compound	case	functional	remark	result
aqueous reaction of H2SO5 with Ge(GeH3)3-GeH3 (a model cluster for germanium) that oxidizes the Ge–Ge bond	microsolvated by 3 additional waters, 1 M etchant with its components preassociated, oxidation in a single step	ωB97M-V/SMD//B3LYP-D4	this method missed its lab check; probably too high, as this functional overestimates saddles with a long O-O bond	electronic energy of the transition state relative to the separated reactants (2 Ge-O bonds form, Ge-Ge breaks, O-O breaks and 2 H transfers) 94.2 kJ/mol
hydrolysis of the Sc–O bond in the Sc2O3 cluster model ScF2(H2O)-OSc(OH)2(H2O) by H2O in aqueous solution	hydrolysis in pure water, 3 additional explicit water molecules	ωB97M-V/SMD//B3LYP-D4	this method missed its lab check; includes the metal's uptake of water; the metal may hold too few waters; forms with a further bridge, which can be much lower, were left out	relative electronic energy of the Sc–O cleavage transition state (separated reactants as zero) -105.1 kJ/mol